Computed values

DFT-PBEsol gives the (10-10) surface of La2PdAl6 (space group P-3m1) (21.0 Å film) a surface energy of 1.08 J/m².
DFT-PBEsol predicts that the (100) surface of Ni2ZrGe2 (space group P4/nmm) (5.7 Å film) has a surface energy of 1.75 J/m².
r²SCAN+rVV10 predicts that a PdNi2Sn4(001) slab (space group C2/m, #12) (5.1 Å slab) has a surface energy of 1.19 J/m².
DFT-r2SCAN gives the (010) surface of BeZnS2 (space group Pmn21) (21.7 Å film) a surface energy of 0.62 J/m².
DFT-PBEsol predicts that a Bi3AsSe2(010) slab (space group C2/c, #15) (6.9 Å slab) has a surface energy of 0.49 J/m².
PET-OMat-S (machine-learned potential) predicts that the (001) surface of Sc2ZnN (space group Cmcm) (6.6 Å film) has a surface energy of 1.17 J/m².
DFT-r2SCAN gives the (100) surface of Zn4O3S (space group I-42m) (7.2 Å film) a surface energy of 1.72 J/m².
DFT-r2SCAN gives a RbSrCl3(001) slab (space group Pnma, #62) (7.6 Å slab) a surface energy of 0.28 J/m².
DFT-HSE06 predicts that the (111) face of elemental sodium (Na) (space group Im-3m, #229) (9.6 Å slab) (remark: doubtful: it includes the strain energy of another functional's geometry) has a surface energy of 0.26 J/m². In the lab, Na (Im-3m) shows a mean surface energy of 0.28 J/m².
HISS+SOC gives an Ag2SiTe3(010) slab (space group Cc, #9) (13.3 Å slab) (remark: doubtful: it includes the strain energy of another functional's geometry) a surface energy of 0.35 J/m².
SCAN predicts that the (100) surface of RbLiSe (space group P4/nmm) (6.8 Å film) (remark: doubtful: it includes the strain energy of another functional's geometry) has a surface energy of 0.41 J/m².
DFT-HSE06 gives a Ti5Sb(100) slab (space group Cmmm, #65) (12.0 Å slab) (remark: doubtful: it includes the strain energy of another functional's geometry) a surface energy of 1.75 J/m².
HISS+SOC predicts that a KZrTe2(11-20) slab (space group R3m, #160) (6.1 Å slab) (remark: doubtful: it includes the strain energy of another functional's geometry) has a surface energy of 0.25 J/m².
DFT-HSE06 gives a ScPd2Ga(11-20) slab (space group P63/mmc, #194) (10.6 Å slab) (remark: doubtful: it includes the strain energy of another functional's geometry) a surface energy of 1.40 J/m².
HSE03 gives a SrCuZnGe2(100) slab (space group P4/nmm, #129) (4.3 Å slab) (remark: doubtful: it includes the strain energy of another functional's geometry) a surface energy of 0.76 J/m².
DFT-r2SCAN gives a SrNiSi2(10-10) slab (space group R-3m, #166) (4.5 Å slab) a surface energy of 1.16 J/m².
DFT-r2SCAN gives a Gd3CuO6(110) slab (space group P-1, #2) (11.8 Å slab) (remark: doubtful: the cells may differ in a second way, such as a distortion that only some of them made, so their differences needn't come from the stated change) a surface energy of 1.07 J/m².
DFT-HSE06 predicts that the (100) surface of Mg2YIn3 (space group Cmmm) (9.0 Å film) (remark: doubtful: it includes the strain energy of another functional's geometry) has a surface energy of 0.86 J/m².
MACE-MPA-0 (machine-learned potential) predicts that a Sc2NO(001) slab (space group C2/c, #15) (4.4 Å slab) has a surface energy of 1.00 J/m².
DFT-PBEsol predicts that an In2AlN3(100) slab (space group I-4m2, #119) (8.4 Å slab) has a surface energy of 1.70 J/m².
PET-OMat-S (machine-learned potential) gives a Cd3ZnSe3Te(010) slab (space group Cm, #8) (6.4 Å slab) a surface energy of 0.21 J/m².
DFT-PBEsol predicts that a CsAuH3(100) slab (space group I4/mmm, #139) (12.5 Å slab) has a surface energy of 0.16 J/m².
PET-OMat-S (machine-learned potential) gives a Mg2Pb2SnS5(11-20) slab (space group R3m, #160) (7.9 Å slab) (remark: doubtful: the cells may differ in a second way, such as a distortion that only some of them made, so their differences needn't come from the stated change) a surface energy of 0.24 J/m².
DFT-HSE06 predicts that a ZrRuCoGa(110) slab (space group F-43m, #216) (4.3 Å slab) (remark: doubtful: it includes the strain energy of another functional's geometry) has a surface energy of 2.20 J/m².